DFT results

According to ωB97M-V/C-PCM//B3LYP-D4, HF-mediated Si–O bond scission in the SiO2 model cluster SiF3-OSi(OH)3 in water (no further explicit waters, etchant at 1 mol/L, associative path) (remark: this method missed its lab check; no saddle was found, so a constrained structure stands in for it) has a Gibbs energy of the second transition state relative to the separated reactants (Si-O breaks, 25 °C) of 20.7 kJ/mol.

At the LC-ωPBE-D3(BJ)/SMD//B3LYP-D4 level, the oxidative attack of Br2 on the Zn–S bond of the Zn(OH)(H2O)2–SH cluster model of ZnS in water (3 more waters included explicitly, 1 mol dm⁻³ etchant, oxidation proceeds stepwise) (remark: this method missed its lab check; in ωB97M-V/SMD it lies below a neighboring minimum, so is no barrier from that side; includes the metal's uptake of water; the metal may hold too few waters) shows a Gibbs energy of the second transition state relative to the separated reactants (Br-Br breaks and 2 H transfers, 25 °C) of -24.2 kJ/mol.

According to ωB97M-V/C-PCM//B3LYP-D4, the aqueous-phase F⁻ attack that cleaves the Si–N bond of the SiN_x model cluster SiF3-N(SiH3)2 (no further explicit waters, etchant at 1 mol/L, associative path) (remark: this method missed its lab check; no saddle was found, so a constrained structure stands in for it; in ωB97M-V/SMD it lies below a neighboring minimum, so is no barrier from that side; with so few waters the separated reactants lie too high, so the etchant seems too reactive) has a Gibbs energy of the second transition state relative to the separated reactants (Si-N breaks, 25 °C) of 45.5 kJ/mol.

According to LC-ωPBE-D3(BJ)/SMD//B3LYP-D4, HF-mediated Mo–O bond scission in the MoO3 model cluster MoO2(OH)-OMoO2OH in water (1 further explicit water, [etchant] = 1 M, path with the metal binding the incoming group first) (remark: this method missed its lab check; no saddle was found, so a constrained structure stands in for it; includes the metal's uptake of water; the metal may hold too few waters; forms with a further bridge, which can be much lower, were left out) has a Gibbs energy of the second transition state relative to the separated reactants (Mo-O breaks, 25 °C) of 26.5 kJ/mol.

At the ωB97M-V/SMD//B3LYP-D4 level, the scission of the Si-N bond of SiF3-NHSiF3 (a Si3N4 model cluster) by OH⁻ in aqueous solution (3 extra explicit H2O, [etchant] = 1 M, associative pathway) (remark: this method missed its lab check; in ωB97M-V/SMD it lies below a neighboring minimum, so is no barrier from that side) shows a Gibbs energy of the second transition state relative to the separated reactants (Si-O forms, 25 °C) of -68.3 kJ/mol.

At the r2SCAN-D4/SMD//B3LYP-D4 level, the aqueous cleavage of the Si-O bond of Si(OH)3-OC2H5 (a cluster model of deposited SiO2) by water (model with 3 extra explicit waters, reacting associatively in pure water) (remark: this method missed its lab check; in ωB97M-V/SMD it lies below a neighboring minimum, so is no barrier from that side) shows a Gibbs energy of the second transition state relative to the separated reactants (2 H transfers, 25 °C) of 72.4 kJ/mol, a Gibbs energy of the third transition state relative to the separated reactants (2 H transfers, 25 °C) of 73.1 kJ/mol and a Gibbs energy of the fourth transition state relative to the separated reactants (Si-O breaks, 25 °C) of 51.5 kJ/mol.

According to ωB97M-V/C-PCM//B3LYP-D4, the oxidative attack of Br2 on the Ga–As bond of the GaCl2(H2O)–AsH2 cluster model of GaAs in water (3 more waters included explicitly, 1 mol dm⁻³ etchant, oxidation proceeds stepwise) (remark: this method missed its lab check; in ωB97M-V/SMD it lies below a neighboring minimum, so is no barrier from that side; includes the metal's uptake of water; the metal may hold too few waters) has a Gibbs energy of the second transition state relative to the separated reactants (Ga-As breaks, 25 °C) of -157.9 kJ/mol.

At the LC-ωPBE-D3(BJ)/SMD//B3LYP-D4 level, the wet-etch step in which aqueous F⁻ breaks the Ta-O bond of the Ta2O5 cluster model TaO(OH)2-OTaO(OH)2 (pathway with the entering group first bound to the metal, at 1 M etchant with 2 more explicit waters) (remark: this method missed its lab check; in ωB97M-V/SMD it lies below a neighboring minimum, so is no barrier from that side; includes the metal's uptake of water; the metal may hold too few waters; forms with a further bridge, which can be much lower, were left out) shows a Gibbs energy of the second transition state relative to the separated reactants (Ta-O breaks, 25 °C) of -48.6 kJ/mol.

At the ωB97M-V/SMD//B3LYP-D4 level, the aqueous cleavage of the Sn-N bond of SnF3-NHSn(OH)3 (a cluster model of the oxidised surface of a nitride of Sn) by HCl (3 further explicit waters, etchant at 1 mol/L, its parts already together, a path on which the metal first binds the new group) (remark: this method missed its lab check; no saddle was found, so a constrained structure stands in for it; includes the metal's uptake of water; the metal may hold too few waters; forms with a further bridge, which can be much lower, were left out) shows a Gibbs energy of the second transition state relative to the separated reactants (Sn-N breaks, 25 °C) of -118.2 kJ/mol.

According to PBE0-D3(BJ)/SMD//B3LYP-D4, the aqueous cleavage of the Ti-N bond of Ti(OOH)(OH)2-NHTi(OH)3 (a cluster model of titanium nitride in peroxide) by HCl (pathway with the new ligand coordinating to the metal first, 3 additional explicit waters, preformed etchant complex at 1 mol/L) (remark: this method missed its lab check; no saddle was found, so a constrained structure stands in for it; includes the metal's uptake of water; the metal may hold too few waters; forms with a further bridge, which can be much lower, were left out) has a Gibbs energy of the second transition state relative to the separated reactants (Ti-N breaks, 25 °C) of 17.9 kJ/mol.

At the ωB97M-V/SMD//B3LYP-D4 level, the aqueous cleavage of the Si-O bond of Si(CH2OH)(OH)2-OSiH3 (a cluster model of a low-k film or a silane's monolayer) by HF with H3O⁺ (3 further explicit waters, etchant at 1 mol/L, its parts already together, associative path) (remark: this method missed its lab check; in ωB97M-V/SMD it lies below a neighboring minimum, so is no barrier from that side) shows a Gibbs energy of the second transition state relative to the separated reactants (H transfer, 25 °C) of 37.2 kJ/mol and a Gibbs energy of the third transition state relative to the separated reactants (Si-O breaks, 25 °C) of 22.9 kJ/mol.

According to r2SCAN-D4/SMD//B3LYP-D4, GeH2(OH)–SeGeH3 + H3O⁺(aq) (Ge–Se acid hydrolysis, GeSe cluster model) (3 extra explicit H2O, [etchant] = 1 M, associative pathway) (remark: this method missed its lab check; the vibrations don't confirm a saddle; probably too high, as the hydronium must stay beside the bond) has a Gibbs energy of the second transition state relative to the separated reactants (Ge-O forms, 25 °C) of 100.0 kJ/mol.